Li_i in a-SiOCN:H (11% H), q = 0, cell-to-cell mean by HSE06 on r²SCAN geometries (remark: not checked against measurements; the glass is a bond-switching model; charge or spin leaves the guest in some cells) => E_m for migration 10 Å away from the lowest-energy site 1.32 eV
extra Cu atom in OSG (SiCOH) in which one quarter of the bridges are CH2, q = +1, cell-to-cell mean by PBEsol on r²SCAN geometries (remark: not checked against measurements; the glass is a bond-switching model) => E_m for migration 10 Å away from the lowest-energy site 0.73 eV
interstitial Na atom in borosilicate glass with a B:Si ratio of 4:15, q = +1, cell-to-cell mean by HSE06 on r²SCAN geometries (remark: not checked against measurements; the glass is a bond-switching model) => E_m for migration 10 Å away from the lowest-energy site 0.49 eV
interstitially incorporated Co in amorphous SiO2, q = +1, cell-to-cell mean by HSE06 on r²SCAN geometries (remark: the same calculation in r2SCAN missed its lab check; a learned potential made the glass) => E_m for migration 10 Å away from the lowest-energy site 0.59 eV
interstitially incorporated Li in amorphous Sc2O3, q = +1, cell-to-cell mean by DD-PBE0 on r²SCAN geometries (remark: not checked against measurements; a learned potential made the glass) => E_m for migration 10 Å away from the lowest-energy site 1.32 eV
single Cu impurity in phosphosilicate glass at 1 P : 8 Si, q = 0, cell-to-cell mean by DD-PBE0 on r²SCAN geometries (remark: not checked against measurements; the glass is a bond-switching model; an electronic state is unsure) => E_m for migration 10 Å away from the lowest-energy site 1.25 eV
an extra Y atom in amorphous Si4O5N2, charge 0, mean over cells by DFT (r2SCAN) (remark: not checked against measurements; a learned potential made the glass; charge or spin leaves the guest in some cells; a lower path may be missing) => E_m for migration 10 Å away from the lowest-energy site 3.44 eV
interstitially incorporated K in amorphous Si3N4, q = +1, cell-to-cell mean by PBEsol on r²SCAN geometries (remark: not checked against measurements; a learned potential made the glass; a saddle is unconfirmed; the guest binds to a flaw of the glass in some cells; a lower path may be missing) => E_m for migration 10 Å away from the lowest-energy site 5.09 eV
an extra K atom in amorphous Al2O3, charge +1, mean over cells by HSE06 on r²SCAN geometries (remark: not checked against measurements; a learned potential made the glass; a lower path may be missing) => E_m for migration 10 Å away from the lowest-energy site 4.03 eV